Simulation summary

S-for-Al substitution at the coincidence-site-lattice interface of RuAl(110) with O-terminated α-quartz SiO2(0001), one solute per 1.26 nm² of interface, lattice-matched at 10:6 surface cells with a 0° twist, mismatch strain of 1.1% and -1% taken up by SiO2 | r2SCAN meta-GGA (remark: not checked against measurements; an idealized interface, with no sites tried inside the SiO2; the partner has distorted; may not be fully relaxed; the host has moments that may be an artifact; the interface was relaxed in a higher electronic state; the solute relaxes over 1 Å off that site) | segregation energy from a substitutional site in bulk RuAl (negative if bound) (most stable site): -1.48 eV
cubic InP [F-43m], Ti substituting for In at the P core of a 90° Shockley partial, Burgers vector 1/6⟨112⟩, line along ⟨110⟩, glide plane (111), core structure: glide set, with the double-period reconstruction, one defect per 16.7 Å of line | dielectric-dependent r2SCAN hybrid on r2SCAN geometries (remark: the same calculation in r2SCAN missed its lab check in Si) | binding energy to the dislocation (positive if they attract, charge 0): 0.20 eV
reaction Ti(N(CH3)2)3(Cp)* → Ti(N(CH3)2)2(Cp)* + N(CH3)2* on Si-terminated C54-TiSi2(111) precovered with 4.4 I per nm², surface cell area 1.82 nm² | RPBE//rev-vdW-DF2 (remark: the layer rearranges into a higher form than its reference, and a lower one may exist; it binds differently on the clean surface) | energy of the transition state less that on the clean surface, both relative to the gas: 1.52 eV
clean monoclinic HfO2(001) slab, Cl atom (bonded to Ta; Cl-Ta 2.33 Å) of intact adsorbed TaCl5, adsorbed at a surface density of 0.95 × 10¹⁴ per cm² | r2SCAN+rVV10 (remark: the surface is metastable, as it has a lower form; at best metastable, as a reacted form is lower) | height above the adsorbate-free surface's top heavy atom: 1.7 Å